rev-vdW-DF2 gives orthorhombic Ge2SeS [Pmc2_1] (-1.2% (001) biaxial strain) a volume of 22 Å³/atom. GFN1-xTB (tight binding) gives monoclinic Al2In5N7 [C2] (-1.6% (001) biaxial strain) a total energy per atom referenced to zero strain of 3.211 meV atom⁻¹ and a half-trace of the in-plane stress tensor (compression negative) of -2.049 GPa. GGA-PBEsol predicts that YCoGa5 [P4/mmm] (at 6 GPa) has a density of states N(E) averaged over approximately EF ± 0.2 eV of 0.247 states/eV per atom. revPBE gives a sheet of SnPbSSe (-0.75% biaxial strain in its plane) a directionally averaged hole effective mass (harmonic mean) of 0.182 m_e. r2SCAN meta-GGA gives rhombohedral CuIr [R-3m] a density of states N(E) averaged over approximately EF ± 0.2 eV of 1.114 states/eV per atom and a Fermi velocity averaged over the Fermi surface of 3.773 10⁵ m/s. GGA-PBE predicts that orthorhombic NbTi5 [Pmmm] has a mass density of 5.263 g/cc, an average nearest-neighbour interatomic distance of 2.884 Å, a cell length a of 2.946 Å, a b of 3.988 Å, a length of lattice vector c of 8.926 Å and an average distance from the Ti site to its 12 nearest neighbors of 2.910 Å. SevenNet-l3i5 (machine-learned potential) predicts that PtAuIn4 [R-3m] has a lowest zone-center optical phonon frequency (negative if imaginary) of 37.77 cm⁻¹. GGA-PBE gives ScBN2 [P3m1] a volume of 10 Å³/atom. PET-OMAD-S (machine-learned potential) predicts that hexagonal CdGeAs4P2 [P-6m2] has a volume of 19 Å³/atom. GGA-PBE predicts that ScTa [P4/mmm] has a density of states N(E) averaged over approximately EF ± 0.2 eV of 1.306 states/eV per atom. GGA-PBEsol gives monoclinic Ga5InP6 [Cm] a ΔHf of -0.3 eV per atom. r2SCAN+rVV10 gives Pb2Bi2Te5 [P-3m1] (remark: without LO-TO splitting) a top zone-centre optical mode of 139 cm⁻¹. r2SCAN meta-GGA gives B6AlSb7 [R3] a calculated smallest direct gap of 1.936 eV. r2SCAN+rVV10 predicts that orthorhombic NiCoFe2B2 [Pma2] (remark: doubtful: it includes the strain energy of another functional's geometry) has a ΔHf of -0.2 eV per atom. revPBE+D3 gives tetragonal Cu2NF [P-4m2] a density of states N(E) averaged over approximately EF ± 0.2 eV of 0.323 states/eV per atom and a Fermi velocity averaged over the Fermi surface of 3.394 10⁵ m/s. GFN1-xTB (tight binding) gives monoclinic WNbS4 [Cm] (-1.2% (100) biaxial strain) a volume of 16 Å³/atom. GGA-PBEsol gives monoclinic NbTaO5 [Pm] (+1% (001) biaxial strain) a d_max from Ta to its first coordination shell of 2.150 Å and an out-of-plane strain normal to (001) of -0.640 %. DFT-LDA predicts that Na2Mn2CS [P4mm] has a density of states N(E) averaged over approximately EF ± 0.2 eV of 0.645 states/eV per atom, a spin polarization ratio near the Fermi energy of -31.04 % and a maximum spin magnetic moment on a single atom of 1.127 Bohr magnetons. r2SCAN meta-GGA gives orthorhombic NiCo4Si10 [Immm] (+1.6% (001) biaxial strain) a volume of 13 Å³/atom. MACE-MPA-0 (machine-learned potential) predicts that hexagonal TiCo6SiGe5 [P6mm] (ε_[0001] = +0.75%, uniaxial) has a total energy per atom referenced to zero strain of 0.747 meV atom⁻¹ and a uniaxial stress (+ tensile, − compressive) of 2.427 GPa. r2SCAN meta-GGA gives CaMgMn2Bi4 [Pmm2] (at 6 GPa) a volume of 24 Å³/atom. r2SCAN+rVV10 gives trigonal Al8Te2Se3S3 [P3m1] a calculated smallest direct gap of 1.835 eV. GGA-PBEsol gives monoclinic Ni2PdPtSi4 [Pm] (+1.6% (001) biaxial strain) a volume of 14 Å³/atom. SCAN gives hexagonal Cu5Li [P6/mmm] a ΔHf of 0.0 eV per atom. vdW-DF2 predicts that orthorhombic Zn3CdO4 [Amm2] (+1% (001) biaxial strain) has an electron band mass of 0.09 m_e. PBE0@PBE predicts that orthorhombic InB2N3 [Amm2] has a calculated smallest direct gap of 2.175 eV. DFT-LDA predicts that Bi2FeAlO6 [R3] (+0.75% biaxial strain in the (0001) plane) has a calculated E_gap of 1.0 eV. PET-OMat-S (machine-learned potential) gives CdZn2S3 [P3m1] (+1.6% biaxial strain in the (0001) plane, other dimensions held) a total energy per atom referenced to zero strain of 4.855 meV atom⁻¹ and a half-trace of the in-plane stress tensor (compression negative) of 2.118 GPa. r2SCAN+rVV10 predicts that rhombohedral ReCl6 [R-3] (ε_[0001] = -2%, uniaxial) has a density of states N(E) averaged over approximately EF ± 0.2 eV of 0.493 states/eV per atom, a spin polarization ratio near the Fermi energy of 99.90 %, a maximum spin magnetic moment on a single atom of 0.930 Bohr magnetons, a total energy per atom referenced to zero strain of 1.473 meV atom⁻¹ and a uniaxial stress (+ tensile, − compressive) of -0.868 GPa. PET-MAD-S 1.6 (machine-learned potential) predicts that orthorhombic Rb2S3 [Cmc2_1] (with the lattice vectors of Cs2S3) has a lowest zone-center optical phonon frequency (negative if imaginary) of 35.00 cm⁻¹. PBE+D3(BJ) gives orthorhombic GeSi3O8 [Cmmm] a ΔHf of -2.5 eV per atom. GGA-PBEsol gives tetragonal SnZrPb2O6 [I4/m] (at 8 GPa) a calculated E_gap of 2.2 eV.